RPBE on rescaled r²SCAN geometries run on AuAl2 in Fm-3m finished: formation energy = -0.4 eV/atom [experiment: formation enthalpy -30.2 kcal/mol (298 K)]